r²SCAN+rVV10 predicts that orthorhombic CsHBrCl (space group Ima2) has a H–Cl nearest-neighbor distance of 1.44 Å, a H–Br nearest-neighbor distance of 1.85 Å and a Cs–Cl nearest-neighbor distance of 3.58 Å.

r²SCAN+U predicts that Ca2EuCu2O4Cl2 (space group I4/mmm) has a net magnetic moment μ of 0.00 Bohr magnetons per atom.

r2SCAN meta-GGA gives rhombohedral Zn$_3$B$_7$O$_{13}$F (space group R3c) a hole effective mass m$_h$* in the (001) plane of 10 m_0 and a hole mass parallel to the c-axis of 4.1 m_0.

r2SCAN meta-GGA gives RuSbO₄ (space group P2₁/c, monoclinic) a formation energy per atom of -1.35 eV per atom.

r2SCAN meta-GGA gives hexagonal AlMnEu$_3$S$_7$ (space group P6$_3$) an EFG tensor eigenvalue V$_{zz}$ for Mn of -0.15 ×10²¹ V/m², an asymmetry parameter η of the Mn EFG tensor of 0.00, a size of the Mn NMR quadrupolar coupling C$_Q$ of 1.20 MHz, a highest nuclear quadrupole resonance frequency of manganese of 0.359 MHz, an EFG tensor eigenvalue V$_{zz}$ for Al of -0.35 ×10²¹ V/m² and an asymmetry parameter η of the Al EFG tensor of 0.00.

r2SCAN meta-GGA gives orthorhombic Co$_3$LaB (space group Imma) a Drude plasma energy ħΩ_p of 2.25 eV, a Fermi-surface rms average of v$_F$ of 2.14 ×10⁵ m/s, a resistivity–mean free path product (ρλ) of 24.4 ×10⁻¹⁶ Ω m², a smallest intraband plasma frequency of 1.71 eV, a max. plasma freq. of 2.83 eV and a product of bulk resistivity and mean free path (ρ$_{0λ}$) along the optimal axis of 17.9 ×10⁻¹⁶ Ω m².

r2SCAN meta-GGA predicts that rhombohedral PtPd$_6$CaSr$_2$B$_2$ (space group R$\bar{3}$m) has an unscreened intraband plasma energy of 2.62 eV, a minimum unscreened plasma energy over polarizations of 2.02 eV, a lowest bulk plasmon energy of 9.68 eV, a plasmonic quality factor −ε$_1$/ε$_2$ at 633 nm of 0.10, a solar absorptance of an opaque sample of 42 % and a light transmittance τ$_v$ of a 10 nm layer of 29 %.

r²SCAN+U gives monoclinic Am$_3$U$_2$O$_{10}$ (space group C2/m) a D(E$_F$) of 0.44 per eV per atom.